{"compound": "tetragonal Hf2TiSiO8", "space_group": "I-4m2, tetragonal", "system": "Bi on the Ti site, substituted fraction x = 1/4", "method": "DD-r2SCANH", "calculated largest gap near EF [eV]": 2.819, "calculated ε(lowest unoccupied) − ε(highest occupied) [eV]": 2.724, "net μ_spin per cell [μ_B]": 1, "largest single-site spin moment (m_max) [μ_B]": 0.382}
{"compound": "Cs3BAs2", "space_group": "C2/c", "system": "(110) surface, 13.5 Å film", "method": "r2SCAN", "ionisation energy [eV]": 2.57}